Computed values

r2SCAN ΔSCF on HSE06 geometries run on amorphous ZrO2 on amorphous Al2O3, O atom (bonded to 2 Al at 1.86 to 1.92 Å and 2 Zr at 2.16 to 2.25 Å; 0.2 Å into the amorphous ZrO2 from the interface) in a stack (remark: atoms' shifts narrowly missed their lab check; one small model of the interface) finished: core-level O 1s binding-energy shift (relative to the mean line inside the amorphous ZrO2) = 1.36 eV
LAK ΔSCF on r2SCAN geometries run on low-density non-crystalline InGaZnO₄ (mass density 5.24 g/cm³), O atom (neighbours Zn at 1.82 Å (which has 3 O), Ga at 1.88 Å (4 O), Zn at 1.90 Å (4 O); 2.99 Å from the defect) at an O vacancy (charge 0; the missing O was bonded to 2 Ga and 1 Zn; nearest metals Ga at 1.6 Å, Ga at 1.7 Å, Zn at 2.6 Å, Ga at 3.3 Å and Zn at 3.5 Å) (remark: not checked against measurements; a learned potential made the glass) finished: core-level O 1s binding-energy shift (relative to its element's mean in the defect-free film) = 0.50 eV
PBEsol ΔSCF on HSE06 geometries run on amorphous La2O3 on amorphous HfO2, O atom (bonded to 3 Hf at 2.04 to 2.21 Å; 5.4 Å into the amorphous HfO2 from the interface) in a stack (remark: atoms' shifts narrowly missed their lab check; one small model of the interface; includes this model's interface dipole) finished: core-level O 1s binding-energy shift (relative to the mean line inside the amorphous La2O3) = 0.97 eV, initial-state part of the O 1s shift (relative to the mean line inside the amorphous La2O3) = 0.65 eV, final-state (screening) part of the O 1s shift (relative to the mean line inside the amorphous La2O3) = 0.32 eV
PBEsol ΔSCF on HSE06 geometries run on amorphous HfO2 on amorphous Al2O3, O atom (bonded to 1 Al at 1.77 Å and 2 Hf at 2.03 to 2.17 Å; 0.2 Å into the amorphous Al2O3 from the interface) in a stack (remark: atoms' shifts narrowly missed their lab check; one small model of the interface; the band offset between the layers probably has the wrong sign) finished: core-level O 1s binding-energy shift (relative to the mean line inside the amorphous HfO2) = 0.14 eV, initial-state part of the O 1s shift (relative to the mean line inside the amorphous HfO2) = -0.21 eV, final-state (screening) part of the O 1s shift (relative to the mean line inside the amorphous HfO2) = 0.35 eV